Calculated properties

According to GGA-PBEsol, Ga2AlP3 in Cm (Cm order with 39% unlike pairs) has a ΔH_f of -0.5 eV atom⁻¹.

According to HSE, C₂H₈CoN₂O₄Te₂ in No. 14 (pressurized to 8 GPa) has a CBM effective mass of 1.12 m₀.

According to BEEF-vdW, NiSeTe in No. 198 has a mean atomic volume of 20 Å3/atom.

At the RPA@PBEsol level, CrN₄NbV₂ in No. 65 (remark: doubtful: it includes the strain energy of another functional's geometry) shows a ΔH_f of -0.8 eV atom⁻¹.

According to LDA, CrS in No. 194 (+2.4% equibiaxial strain in (0001), other strain components zero) has a net spin moment of 0.0 Bohr magnetons per atom.

According to HSE, MoTa₅W₄ in No. 123 (uniaxially strained by -1.5% along [110]) has a calculated band gap of 0.0 eV.

According to r²SCAN, GaInSe₃TeZn in No. 1 (+2.4% axial strain along [100] at fixed cross-section) has a hole eff. mass (directional harmonic avg.) of 0.344 m₀, a strain energy of 2.325 meV per atom and a uniaxial normal stress (compression negative) of 1.215 GPa.

According to MS0, GaPdSr in No. 189 has a DOS within ~0.2 eV of E_F of 0.517 states/eV per atom.

At the GGA-PBEsol level, Ga₅Mn₂ in No. 127 (+2.4% (110) biaxial strain) (remark: doubtful) shows a strain energy of 12.90 meV per atom.

According to WC, Sr2Ni6Sn in C2/m has a DOS within ~0.2 eV of E_F of 0.981 states/eV per atom.

At the GGA-PBEsol level, Pt₃W in No. 223 shows a ΔH_f of -0.1 eV atom⁻¹.

According to HSE, Ba₂O₅Sc₂ in No. 123 has a bulk elastic modulus of 116 GPa.

At the HSE level, Cd₂Se₃TeZn₂ in No. 5 (-1% (001) biaxial strain) (remark: doubtful: the result may have an error that comes from the set-up or the analysis) shows a hole eff. mass (directional harmonic avg.) of 0.287 m₀.

According to GGA-PBEsol, As₂B₂GaSb in No. 44 has a mean atomic volume of 18 Å3/atom.

At the vdW-DF2 level, Ba₂CdO₆Ru in No. 225 (in the unit cell of Ba₂RuZnO₆) shows a net spin moment of 0.2 Bohr magnetons per atom.

According to MACE-MPA-0 (machine-learned potential), Co3IrNi4 in P4/mmm has an elastic stiffness coefficient c44 of 144.6 GPa, a Poisson's ratio (Hill) of 0.289, a speed of sound (longitudinal, polycrystalline) of 6.020 km s⁻¹, an aggregate shear-wave velocity V_S of 3.277 km s⁻¹ and a Debye temperature Θ_D from the average sound velocity of 481.2 K.

At the r²SCAN level, Fe₄MnNi₁₅ in No. 123 shows a DOS within ~0.4 eV of E_F of 0.582 states/eV per atom, a degree of spin polarisation around E_F of -52.72 % and a max. atomic spin moment m_s of 3.664 μB.

According to M05-2X, CdTe₂Zn in No. 33 (uniaxially strained by -3.6% along [001]) has a calculated band gap of 4.4 eV.

At the r²SCAN level, Al₃O₁₄SbSi₂Sr₃ in No. 150 shows a bulk elastic modulus of 115 GPa.

At the LDA level, BaCo₃Cu₂ in No. 191 shows a calculated band gap of 0.0 eV.

According to r2SCAN-L, HfTiZr2Pt2Si6 in Cm (on the lattice of HfTiZr2Ni2Si6) has a calculated band gap of 0.0 eV.

At the r²SCAN level, F₆SbTl in No. 166 (relaxed from C2/m) shows a bulk elastic modulus of 24 GPa.

At the BEEF-vdW level, As₅Hf₂PY₄ in No. 8 (uniaxially strained by -2.4% along [010]) shows a calculated band gap of 0.0 eV.

According to r2SCANh, GeRu₄Si₃ in No. 146 (uniaxially strained by -1.2% along [11̄00]) has a calculated minimum direct band gap of 0.730 eV.